Simulation summary

amorphous Ge₀.₄₈Te₀.₀₅Se₀.₄₇ by r2SCAN with HSE06's shift (remark: a learned potential made the glass; this method failed a lab check: Tauc gap, between like materials) → calculated Tauc gap 0.861 eV